Computed values

## BaEr2ZnO5 [No. 62]
r²SCAN results
hole mass (along b): 0.58 m_e
hole mass (along a): 0.97 m_e
hole mass (along c): 12 m_e

## K2Cd2PoO6 [No. 12]
r²SCAN results
hole mass (along b): 3.2 m_e
hole mass (at 8° from the normal to the bc plane): 7.9 m_e
hole mass (at 8° from c): 33 m_e

## RbLaTeSe [R3m]
r2SCAN+rVV10 results
hole mass (in the ab plane): 0.71 m_e
hole mass (along c): 3.9 m_e

## ordered In0.5Ga0.5F2 [No. 15]
r²SCAN results
hole mass (along b): 0.75 m_e
hole mass (at 24° from the normal to the ab plane): 1.4 m_e
hole mass (along [10−1]): 3.2 m_e

## RaPoO3 [No. 11]
r2SCAN+rVV10 results
hole mass (along a): 0.19 m_e
hole mass (normal to the ab plane): 13 m_e
hole mass (along b): 13 m_e

## LuYCr2O8 [No. 22]
r2SCAN+U results
hole mass (along a): 2.4 m_e
hole mass (along b): 8.8 m_e
hole mass (along c): 11 m_e

## FeAu2ScO6 [No. 15]
r2SCAN+U results
hole mass (along b): 1.0 m_e
hole mass (along c): 7.2 m_e
hole mass (normal to the bc plane): 26 m_e

## In3O2F5 [No. 62]
r²SCAN results
hole mass (along a): 0.74 m_e

## ordered NbTe0.5S1.5 [No. 6]
r2SCAN+rVV10 results
hole mass (at 2° from a): 2.4 m_e
hole mass (along b): 3.9 m_e
hole mass (at 2° from the normal to the ab plane): 23 m_e

## PtAuF6 [No. 15]
r²SCAN results
hole mass (at 2° from [10−1]): 1.5 m_e
hole mass (at 4° from [101]): 9.5 m_e
hole mass (along b): 18 m_e

## C12H7N2O7Pr [No. 9]
r2SCAN+rVV10 results
hole mass (along b): 5.4 m_e
hole mass (at 4° from c): 13 m_e
hole mass (at 4° from the normal to the bc plane): 46 m_e

## Sr2Pb(OH)8 [P21/c]
r²SCAN results
hole mass (at 7° from c): 7.0 m_e
hole mass (along b): 9.4 m_e
hole mass (at 7° from the normal to the bc plane): 9.7 m_e

## LuMnO3 [P63cm]
r2SCAN+U results
hole mass (in the ab plane): 4.5 m_e
hole mass (along c): 16 m_e

## Ag2AsPSe4 [P1]
r2SCAN+rVV10 results
hole mass (at 3° from [1−1−1]): 0.71 m_e
hole mass (at 3° from [101]): 1.2 m_e
hole mass (at 25° from [110]): 2.3 m_e

## Dy2Co(SO4)2(TeO3)2 [P-1]
r2SCAN+U results
hole mass (at 7° from a): 6.6 m_e
hole mass (at 16° from [11−1]): 13 m_e

## NaHgF4 [No. 12]
r²SCAN results
hole mass (along a): 5.9 m_e
hole mass (along b): 41 m_e

## SrFeN2 [No. 2]
r²SCAN results
hole mass (at 14° from b): 2.2 m_e
hole mass (at 11° from the normal to the bc plane): 7.2 m_e
hole mass (at 11° from the normal to the ab plane): 11 m_e

## PbCu2SiS4 [No. 154]
r²SCAN results
hole mass (in the ab plane): 0.96 m_e
hole mass (along c): 3.1 m_e

## Tl2HfI5Br [I4mm]
r2SCAN+rVV10 results
hole mass (in the ab plane): 1.1 m_e
hole mass (along c): 0.62 m_e

## C11H13ON4Cl [No. 1]
r2SCAN+rVV10 results
hole mass (at 7° from [110]): 2.0 m_e
hole mass (at 6° from [1−10]): 6.3 m_e

## C9H16O [No. 144]
r2SCAN+rVV10 results
hole mass (in the ab plane): 16 m_e
hole mass (along c): 28 m_e

## LaCuMgFeO6 [No. 7]
r2SCAN+U results
hole mass (at 23° from [101]): 1.4 m_e
hole mass (along b): 2.6 m_e
hole mass (at 14° from [10−1]): 12 m_e

## NaLi2IrCl6 [No. 146]
r²SCAN results
hole mass (in the ab plane): 3.5 m_e
hole mass (along c): 2.6 m_e

## CaMg30ZnO32 [No. 123]
r²SCAN results
hole mass (in the ab plane): 3.9 m_e
hole mass (along c): 13 m_e